Crystal  Case  Theory  Lowest Wiberg bond order from Mn to the ligand's O  Highest Wiberg bond order from Mn to the ligand's O  Wiberg bond order from Mn to the ligand's OH  Mn-OH bond order (Wiberg)  Lowest Mn–O(H2O) WBI  Highest WBI among the Mn–H2O bonds
aqueous [Mn(HO2)2(H2O2)(OH)(H2O)2]  octahedral, quintet, ligand bound by 2 O and 1 OH, protonated at O ×3 and coordinated O; ligand, in any protonation state: peroxide  ωB97M-V/SMD//B3LYP-D4 with no outer waters  0.47  0.51  0.08  0.51  0.15  0.25